| compound | symmetry | system | theory | remark | result |
|---|---|---|---|---|---|
| Bi4As2S3 | P-3m1 | - | r2SCAN+rVV10 | - | hole mass (harmonic mean over directions) 0.257 m_e |
| TiHfGa6 | P4/mmm | - | MS2 | - | volume 16.0 Å³ per atom |
| TlLaSTe | R3m | - | GW (G0W0@r2SCAN) | - | calculated band gap 2.57 eV |
| CdHgZn2Se4 | P-42m | +3% shear strain between [110] and [001] | DFT-PBEsol | - | lowest optical phonon at the zone centre (negative if imaginary) 30.45 cm⁻¹ |
| Pb4STe3 | R-3m | - | DFT (LDA) | - | calculated smallest direct gap 0.435 eV |
| SrCa2NP | P4/mmm | - | PET-OMAD-S+D3(BJ) (machine-learned potential) | - | lowest optical phonon at the zone centre (negative if imaginary) -52.44 cm⁻¹ |
| cobalt aluminide | P6/mmm | - | optB86b-vdW | - | magnetic moment 0.26 μB per atom |
| Mo2TaNbC4 (molybdenum tantalum niobium carbide) | Pmm2 | - | MACE-MPA-0 (machine-learned potential) | - | volume 10.9 Å³ per atom |
| intermetallic BaRhIrSn2 | I-4m2 | - | SG4 | - | density of states within about 0.2 eV of the Fermi level 0.412 states/eV per atom; shear modulus (Hill average) 41.87 GPa; Young's modulus (Hill average) 107.0 GPa; elastic constant C11 139.4 GPa; elastic constant C12 63.60 GPa; elastic constant C13 57.41 GPa |
| intermetallic SrAgGa2Sn | Imm2 | - | DFT (LDA) | - | formation energy -0.42 eV per atom |
| CdZn3SeTeS2 | Amm2 | - | DFT-HSE06 | - | volume 24.2 Å³ per atom |
| intermetallic VRe2 | I4/mmm | - | DFT-HSE06 | - | density of states within about 0.2 eV of the Fermi level 0.499 states/eV per atom; mean Fermi velocity 7.383 10⁵ m/s |
| CaSrNI | P-3m1 | (0001) plane strained biaxially by -1% | DFT-r2SCAN | - | volume 24.5 Å³ per atom |
| intermetallic HfTaPt10 | C2/m | (001) plane strained biaxially by -1% | DFT-PBEsol | - | volume 15.3 Å³ per atom |
| NiBa2SeO6 | Fm-3m | - | DFT-PBEsol | not the ground state | magnetic moment 0.20 μB per atom |
| copper germanium selenide | Cmc21 | - | PET-MAD-S 1.6 (machine-learned potential) | - | bulk modulus 63 GPa |